First-principles data

We ran TM on orthorhombic Hf1 Pt1 (space group Pmma) and found that its ΔE$_f$ is -0.9 eV per atom. In the lab, Hf1 Pt1 (phase not stated) shows a formation enthalpy of -226.7 kJ/mol (crystal structure not reported).
When ZrNbTi2V2Ru2 (space group P-4m2) is calculated with r2SCAN+D3(BJ), the magnetization M is 0.0 μ_B/atom.
We ran mBEEF on monoclinic C$_{16}$H$_{12}$Se$_2$ (space group P2$_1$/c) and found that its orientationally averaged effective hole mass (harmonic average) is 4.234 mₑ.
When tetragonal S2 Si1 (space group I$\bar{4}$2d) (at p = 6 GPa) is calculated with rSCAN, the electron effective mass m* is 0.40 mₑ.
We ran DFT-r2SCAN on monoclinic Co2 Sc1 Ti4 Y1 (space group Pm) (at p = 10 GPa) and found that its a is 5.779 Å, its b lattice parameter is 3.033 Å, its cell length c is 7.557 Å, its theoretical density is 5.650 g/cm3, its average distance from each atom to its closest neighbor is 2.439 Å and its minimum distance from Ti to its nearest neighbors is 2.369 Å.
We ran DFT-PBEsol on tetragonal As1 Ga1 O2 S1 (space group P4mm) and found that its electron effective mass m* is 0.25 mₑ.
We ran DFT-HSE06 on tetragonal Co1 P2 U1 (space group P4/nmm) (+2% [001] uniaxial strain) and found that its magnetization M is 0.7 μ_B/atom.
When rhombohedral In2 Mg3 Pt2 (space group R$\bar{3}$m) is calculated with DFT-r2SCAN, the elastic modulus C$_{33}$ is 151.8 GPa, the elastic modulus C$_{44}$ is 27.69 GPa, the ν$_{VRH}$ is 0.364, the longitudinal acoustic velocity (polycrystalline average) is 3.968 km/s, the transverse elastic wave velocity in the polycrystal is 1.835 km/s and the θ$_D$ from elastic constants is 230.0 K.